Calculated properties

formula  space group  case  functional  remark  result
amorphous In-Ga-Zn oxide (In:Ga:Zn = 1:1:2)  -  Zn atom (bonded to 4 O; 3.68 Å from the defect) at interstitial H (charge +1; as a hydroxyl; nearest metals Ga at 2.5 Å, In at 2.6 Å, In at 2.7 Å, Ga at 2.9 Å and Zn at 3.0 Å)  HSE06 on r2SCAN geometries  such values missed their lab check; a learned potential made the glass  ⁶⁷Zn quadrupole coupling constant (C_Q) -29.4 MHz
PH3 adsorbed on AlN(10-10), with one F on each top Al and one H on each top N  -  coverage 1.08 per nm², intact  r2SCAN+rVV10  -  net charge of the adsorbed species by Bader partitioning 0.06 e; vacuum-level change caused by the adsorbate -0.46 eV
amorphous indium-zinc oxide (2:1 In:Zn)  -  In atom (bonded to 6 O; 3.66 Å from the defect) at interstitial H (charge -1; as H on metal; nearest metals Zn at 1.9 Å, In at 2.0 Å, Zn at 2.1 Å, Zn at 2.8 Å and In at 3.3 Å)  LAK on r2SCAN geometries  such values missed their lab check, which had only other elements; a learned potential made the glass; usually not the lowest form at this charge  indium-115 quadrupolar coupling C_Q -265 MHz
aminated monoclinic HfO2(001), with 3.8 bridging NH2 and 3.8 bridging OH per nm², after adding 3.8 HF per nm²  -  one impact of a neutral 25 eV Ar atom, incidence: normal, impact parameters: 0.12 Å (F, 0.3 Å above origin) and 1.94 Å (Hf, 0.8 Å below origin), slab temperature: 0 K, depth origin: topmost host atom, positive downward  r2SCAN molecular dynamics  the total energy wasn't well conserved; one trajectory, not a mean  kinetic energy (KE) of the bombarding particle after 70 fs 0.02 eV; kinetic energy (KE) of the bombarding particle after 110.5 fs 0.94 eV; kinetic energy (KE) of the bombarding particle after 160 fs 1.44 eV; kinetic energy (KE) of the bombarding particle after 184 fs 1.46 eV; kinetic energy (KE) of the bombarding particle after 206.5 fs 1.49 eV; kinetic energy (KE) of the bombarding particle after 251.5 fs 1.56 eV
bond-breaking step that turns adsorbed CNH2 into adsorbed CNH plus hydrogen adatom on Co/Si-terminated CoSi2(110)  -  -  rev-vdW-DF2  not checked against measurements  reaction energy at infinite separation of the adsorbed species 0.24 eV
Si-O bond breaking by acid hydrolysis (H3O⁺, aqueous) in the Si(OH)F2-OSiH3 cluster model of SiO2  -  1 extra explicit water, etchant concentration 1 mol dm⁻³, secondary associative pathway (the lowest path found is another)  r2SCAN-D4/SMD//B3LYP-D4  this method missed its lab check; with so few waters the barrier may be far off  Gibbs free energy barrier at 25 °C (largest rise from the reactants or any preceding minimum) 106.0 kJ mol⁻¹
amorphous multicomponent oxide with In, Ga and Zn cations in a mole ratio of 1:3:6  -  O atom (bonded to 1 In, 2 Ga and 1 Zn; 2.83 Å from the defect) at an O vacancy (charge +2; the missing O was bonded to 1 Ga and 3 Zn; nearest metals Zn at 1.7 Å, Ga at 2.3 Å, Ga at 2.6 Å, Zn at 2.8 Å and Zn at 2.8 Å)  HSE06 on r2SCAN geometries  such values missed their lab check; a learned potential made the glass; includes a lasting rearrangement of the glass  electric quadrupole coupling constant C_Q of the O-17 nucleus -2.05 MHz
clean hexagonal 4H-SiC(11-20)  -  Cl atom (in BCl2; bonded to B) of reacted BCl3 (split into BCl2 (on C and Si) and Cl (on Si)), θ = 0.93 nm⁻²  HSE06 ΔSCF on r2SCAN+rVV10 geometries  its lab check passed, but had no case like this; other products may be lower; less sure, as electrons probably drifted into a level that the hole pulls down  Cl 2p3/2 binding energy (referenced to the vacuum level of the adsorbate-free surface, calibrated to one measured line) 205.68 eV
the aqueous cleavage of the Si-H bond of Si(SiH3)3-H (a cluster model of silicon) by F⁻  -  no further explicit waters, etchant at 1 mol/L, associative path  r2SCAN-D4/SMD//B3LYP-D4  this method missed its lab check; the vibrations don't confirm a saddle; with so few waters the separated reactants lie too high, so the etchant seems too reactive  ΔG‡(TS1) vs. separated reactants (Si–F formation, 25 °C) 4.1 kJ mol⁻¹
SiMe3(NHSiMe3) adsorbed on fluorinated bixbyite In2O3(111), with 3.4 bridging F per nm²  -  associative (non-dissociative) adsorption at 0.56 nm⁻²  r2SCAN+rVV10  not checked against measurements  binding energy to the surface (negative if bound) -1.17 eV
interstitially incorporated Sn in amorphous Zr2Al2O7  -  charge state +2, averaged over cells  PBEsol on r2SCAN geometries  not checked against measurements; a learned potential made the glass; a lower path may be missing  barrier to diffuse 10 Å from its lowest-energy site 3.89 eV
RuSi  Pm-3m  in shear on (112) along [11-1], other stresses relaxed  DFT-r2SCAN  -  energy increase ΔE relative to the unsheared crystal at 1.4% shear strain 1.0 meV atom⁻¹; energy increase ΔE relative to the unsheared crystal at 3.5% shear strain 6.1 meV atom⁻¹; energy increase ΔE relative to the unsheared crystal at 7% shear strain 24.9 meV atom⁻¹; energy increase ΔE relative to the unsheared crystal at 10.5% shear strain 55.5 meV atom⁻¹
amorphous multicomponent oxide with In, Ga and Zn cations in a mole ratio of 3:1:2  -  O atom (bonded to 3 In and 1 Zn; 2.88 Å from the defect) at an O vacancy holding two H (charge +2; as one H on metal and a hydroxyl; the missing O was bonded to 4 In; nearest metals In at 2.1 Å, In at 2.3 Å, In at 2.3 Å, In at 2.6 Å and Ga at 3.5 Å)  DFT-r2SCAN  such values missed their lab check; a learned potential made the glass  electric quadrupole coupling constant C_Q of the O-17 nucleus 3.85 MHz; asymmetry parameter of the nuclear quadrupole interaction 0.55
an extra Zn atom in amorphous Ru50Ti50  -  relaxed from the largest voids, mean over sites  DFT-r2SCAN  not checked against measurements; a learned potential made the glass  heat of solution relative to bulk Zn 0.22 eV
Ir-precovered (15.6 adatoms/nm²) mixed Al/Ir termination of IrAl(110) with one H adatom added  -  supercell area of 1.02 nm²  rev-vdW-DF2  -  net charge of the adsorbed species by Bader analysis -0.12 e; change in work function due to adsorption -0.03 eV; highest harmonic vibrational frequency of the adsorbate 1422 cm⁻¹
β-Si3N4(0001) (NH2: 6.0 nm⁻², NH: 6.0 nm⁻²)  -  band of the Si-N stretch of NH2 bonded to Hf and Si (the lower in wavenumber of 2 such; 2 modes per cell) at the reacting site before the step N-HfCl2(NH2)* + NH3 → N-HfCl(NH2)2* + HCl (earlier: HfCl4 binds at N-H and loses Cl as HCl, then NH3 replaces the grafted group's Cl with NH2, releasing HCl), 1.5 nm² surface cell  DFT-PBEsol  -  mean bond length ⟨r⟩ of the stretching bonds 1.775 Å
Al3O3N in non-crystalline form  -  reaction Al-O + HBr → Al-Br + H-O of one molecule with one Al-O bond, one representative bond, length 1.79 Å, reacting Al center with 2 O and 2 N neighbors, departing O with 3 Al at 119° and 139° relative to the bond  PBE0-D3(BJ) on r2SCAN+rVV10 geometries  a learned potential made the glass  theoretical band gap E_g at Γ of the pristine host (no molecule present) 5.47 eV
single Ga atom adsorbed on Si(111) with a monolayer of H (one atop each top-layer Si atom)  -  -  HSE06+D3(BJ)//r2SCAN+rVV10  the same calculation in r2SCAN+rVV10 missed its lab check on metal adatoms; D3's coefficients switch near this geometry; the program warned about an electronic state  E_ad, free-atom reference (negative for exothermic adsorption) -0.928 eV
the reaction N2O* → N2* + O* on Ir(111) precovered with 3.1 acac per nm²  -  1.61 nm² cell, acac: acetylacetonate  rev-vdW-DF2  this method missed its lab check on clean surfaces' barriers; the layer has a lower arrangement that the search missed; the search may have missed a lower arrangement of the layer  apparent activation energy relative to the gas-phase reactant -0.87 eV
the reaction CH3C(CH2)OH* → CH3C(CH2)O* + H* on Pt(111)  -  -  harmonic transition-state theory on rev-vdW-DF2  this method missed its lab check on barriers  log10 of the forward rate constant in s⁻¹ at 200 °C 7.3; log10 of the forward rate constant in s⁻¹ at 300 °C 8.2; log10 of the forward rate constant in s⁻¹ at 400 °C 8.9; common logarithm of the rate constant of the back reaction in s⁻¹ per site, at 300 °C and unit coverages 7.3; log₁₀ of the surface reaction probability per collision from the gas phase at 300 °C 0.0
reaction SiH3N(CH3)2* → N(CH3)2* + SiH3* on Si-terminated tetragonal WSi2(112) precovered with 18.5 W per nm²  -  supercell area of 1.24 nm²  harmonic transition-state theory on rev-vdW-DF2  this method missed its lab check on clean surfaces' barriers; the barrier may be too high, as the path starts above the reactants' lowest state; the layer is metastable; may be too fast, as any rise to the separated fragments isn't counted; further bonds break past the saddle  log₁₀ of the surface reaction probability per collision from the gas phase at 300 °C 0.0
outdiffusion of atomic oxygen at the aluminum/ruthenium-terminated RuAl(110) surface  -  O coverage 1.3 nm⁻², lowest-energy subsurface site (depth ≤ 2.15 Å) → lowest-energy adsorption site  rev-vdW-DF2  not checked against measurements  zero-point-exclusive overall barrier height 0.00 eV; ΔZPE‡ -0.02 eV; prefactor of the rate constant at 300 °C 6.1e+12 s⁻¹
α-cristobalite SiO2(101) slab bearing 4.9 single silanols (≡Si-OH) per square nanometer of surface  -  band of the antisymmetric C-H stretch of CH3 bonded to C (6 modes per cell) at the reacting site after the step O-H* + Hf(OEt)4 → O-Hf(OEt)3* + EtOH, 1.6 nm² surface cell  rev-vdW-DF2  the product may have lower forms  mean bond length ⟨r⟩ of the stretching bonds 1.102 Å
bare GaN (10-10) substrate  -  surface Ga atom (bonded to 3 N, and to Cl of the adsorbate; 0.1 Å below the adsorbate-free surface's top heavy atom; Ga-N 1.84 to 1.95 Å, Ga-adsorbate Cl 2.34 Å; one of 2 alike) beside intact adsorbed TaCl5, θ = 1.01 nm⁻²  PBEsol ΔSCF on r2SCAN+rVV10 geometries  its lab check passed, but had no case like this; partly dissociated, with a bond stretched by over 18%; its calibration, in a metal, may not carry over  Ga 2p3/2 binding energy (referenced to the vacuum level of the adsorbate-free surface, calibrated to one measured line) 1121.73 eV
nitrogen in-diffusion at Ru(10-11)  -  N at 1.5 at./nm², from its strongest binding site on the surface to its strongest within 2.15 Å below it  rev-vdW-DF2 + harmonic transition-state theory  this method missed its lab check  log₁₀ rate constant (s⁻¹) at 200 °C -11.9; log₁₀ rate constant (s⁻¹) at 300 °C -7.6; log₁₀ rate constant (s⁻¹) at 400 °C -4.6
aqueous Hf–N bond scission via acid hydrolysis with H3O⁺ in a HfF3-NHHf(OH)3 cluster representing the oxidized surface of hafnium nitride  -  3 extra explicit H2O, [etchant] = 1 M, hydrolysis pathway  r2SCAN-D4/SMD//B3LYP-D4  this method missed its lab check; includes the metal's uptake of water; the metal may hold too few waters; forms with a further bridge, which can be much lower, were left out  free energy of the pre-reaction complex with respect to the isolated reactants at 25 °C -204.5 kJ mol⁻¹; Gibbs free energy of activation for Hf–N bond cleavage at 25 °C relative to the separated reactants -134.3 kJ mol⁻¹; ΔG_PC relative to isolated reactants (T = 25 °C) -250.1 kJ mol⁻¹
argutite (germanium(IV) oxide)  -  technetium substitutional on germanium, most stable geometry for each charge state  DFT-r2SCAN  the supercell may bias an open shell's anisotropy; not checked against measurements  slope of the defect formation energy versus biaxial strain in the (001) plane (tensile positive) for charge state 0 -77 meV/%; formation energy change per unit tensile strain under [100] uniaxial stress, defect charge 0 -20 meV/%
amorphous Al2O3 surface at a coverage of 7.2 OH per nm²  -  surface O atom (bonded to H and 2 Al, and to Hf of the adsorbate; donating an H bond to O; 1.2 Å below the adsorbate-free surface's top heavy atom) beside intact adsorbed Hf(NEtMe)4, θ = 0.45 nm⁻²  PBEsol ΔSCF on r2SCAN+rVV10 geometries  its lab check passed, but had no case like this; one small patch, and a learned potential made the glass; the surface is metastable, as it has a lower form; at best metastable, as a reacted form is lower  O 1s binding energy (referenced to the vacuum level of the adsorbate-free surface, calibrated to one measured line) 537.11 eV; O 1s CLS relative to the substrate component 1.07 eV
c-CH(SiI3)CHCHCHCH on Ti5Si3(0001) with mixed Si/Ti termination  -  -  rev-vdW-DF2  this method missed its lab check on binding energies; the program warned about an electronic state; some starts fell apart, so it may be short-lived  adsorption free energy in the harmonic approximation at 200 °C and 10 Pa -0.99 eV; adsorption free energy in the harmonic approximation at 300 °C and 10 Pa -0.67 eV; adsorption free energy in the harmonic approximation at 400 °C and 10 Pa -0.35 eV
amorphous In-Ga oxide (In:Ga = 1:2)  -  O atom (bonded to 3 Ga; 1.62 Å from the defect) at an O vacancy holding two H (charge +2; as one H on metal and a hydroxyl; the missing O was bonded to 2 In and 1 Ga; nearest metals Ga at 1.9 Å, In at 2.3 Å, In at 2.4 Å, In at 3.4 Å and Ga at 3.5 Å)  DFT-r2SCAN  not checked against measurements; a learned potential made the glass; includes a lasting rearrangement of the glass; without the cell's charged background, about 0.2 eV higher per unit of positive charge; with the core hole its sign may differ  O 1s binding energy shift in the initial-state approximation, relative to the O mean in the pristine film 0.41 eV; initial-state O 1s core-level binding energy shift relative to the same atom in the defect-free structure 0.16 eV
Al(CH2CHCH2)(C2H5)2/Ni2Al3(10-11) (Al-terminated)  -  -  RPBE//rev-vdW-DF2  the same calculation in rev-vdW-DF2 missed its lab check on binding energies  adsorption free energy in the harmonic approximation at 200 °C and 10 Pa 0.45 eV; adsorption free energy in the harmonic approximation at 300 °C and 10 Pa 0.75 eV; adsorption free energy in the harmonic approximation at 400 °C and 10 Pa 1.05 eV
NH2NH on the methylcyclopentadienyl-modified Rh(111) slab (initial MeCp surface density 1.9 per nm²)  -  supercell area of 1.57 nm²  rev-vdW-DF2  -  minimum bond length from adsorbed-species nitrogen to surface rhodium 2.08 Å; N–H bond length in the adsorbate 1.03 Å; N–N bond length in the adsorbate 1.45 Å